Compound	Symmetry	Case	Method	Remark	Result
Cd3Zn5S4Se4	P3m1	-	DFT (r2SCAN)	-	directionally averaged hole effective mass (harmonic mean) 0.436 m_e
MgIn2SiO6	R-3	fixed MgY2SiO6 cell	r2SCAN+rVV10	-	directionally averaged hole effective mass (harmonic mean) 2.252 m_e
CH4	I-43m	-	vdW-DF	doubtful	directionally averaged hole effective mass (harmonic mean) 2.507 m_e
Ca5S4Se	C2/m	shear strain of +2.25% between the [001] and [010] directions	DFT (r2SCAN)	-	directionally averaged hole effective mass (harmonic mean) 0.553 m_e; total energy per atom referenced to zero strain 1.802 meV/atom; shearing stress (τ) 1.080 GPa
K2BiSbO4	C2	-	DFT-PBEsol	-	directionally averaged hole effective mass (harmonic mean) 1.467 m_e
LiBGeS4	I-4	-	DFT-PBEsol	-	directionally averaged hole effective mass (harmonic mean) 0.689 m_e; polycrystalline shear modulus in the Voigt-Reuss-Hill approximation 22.60 GPa; polycrystalline Young's modulus (Hill) 57.89 GPa; elastic stiffness constant C11 73.79 GPa; elastic stiffness constant C12 16.83 GPa
COSe	R3m	(10-10) plane strained biaxially by +4.5%	TASK	doubtful	directionally averaged hole effective mass (harmonic mean) 3.426 m_e
Mg2C	Fm-3m	-1.5% biaxial strain in the (001) plane	DFT (r2SCAN)	-	directionally averaged hole effective mass (harmonic mean) 0.684 m_e; total energy per atom referenced to zero strain 5.862 meV/atom; average in-plane normal stress (+ tensile, − compressive) -4.844 GPa
MgHg2S3	Cm	-	DFT (LDA)	-	directionally averaged hole effective mass (harmonic mean) 0.199 m_e
K2CAs2	C2/m	-	HLE17	doubtful	directionally averaged hole effective mass (harmonic mean) 1.966 m_e
CsHgAs3O6	R3	-	DFT (LDA)	-	directionally averaged hole effective mass (harmonic mean) 0.937 m_e
CCl3F3Si	C2/m	-	r2SCAN+SOC	doubtful	directionally averaged hole effective mass (harmonic mean) 3.330 m_e
C9H5N	P-1	-	PBEsol+D3	-	directionally averaged hole effective mass (harmonic mean) 2.685 m_e
NaHf2N3 (sodium hafnium nitride)	P-3m1	-	DFT (LDA)	doubtful	directionally averaged hole effective mass (harmonic mean) 0.451 m_e
C14H8S2	P2_1/c	pressurized to 4 GPa	r2SCAN+D4	-	directionally averaged hole effective mass (harmonic mean) 1.637 m_e
CdHg2Zn2S5 (cadmium mercury zinc sulfide)	R3m	pressurized to 4 GPa	DFT (r2SCAN)	-	directionally averaged hole effective mass (harmonic mean) 0.330 m_e